PBEsol run on MgHg5S3Te3 [P3m1] finished: bulk modulus = 47 GPa
PET-OMat-S (machine-learned potential) run on Co4AgCu [Amm2] finished: bulk modulus = 156 GPa
PET-OMat-S (machine-learned potential) run on WNi₃AlGa [P4mm, No. 99] finished: bulk modulus = 183 GPa
r2SCAN run on IrBO₃ [R3̄c, No. 167] finished: bulk modulus = 247 GPa
PBEsol run on Sr₄CuAuSb₂ [P4/mmm, No. 123] finished: bulk modulus = 41 GPa
PBEsol run on Sc₄TaTiCo₆ [I4/mmm, No. 139] finished: bulk modulus = 137 GPa
SevenNet-0 (machine-learned potential) run on CaFeF₅ [Immm, No. 71] finished: bulk modulus = 68 GPa
MACE-MPA-0 (machine-learned potential) run on Fe₃Co₃Pd₂ [P4mm, No. 99] finished: bulk modulus = 167 GPa
r2SCAN run on Ba₃Mg₂Cu₂Bi₄ [P3̄m1, No. 164] finished: bulk modulus = 40 GPa
SevenNet-0+D3(BJ) (machine-learned potential) run on C8H18N2Se4 [C2/m] (remark: doubtful: it relaxed to a cell whose proportions differ from the given one's by over 8%) finished: bulk modulus = 13 GPa
PBEsol run on La₃Cu₂Cd₄ [C2/m, No. 12] finished: bulk modulus = 58 GPa
PBEsol run on La₄In₅Te₁₃ [Pbam, No. 55] finished: bulk modulus = 48 GPa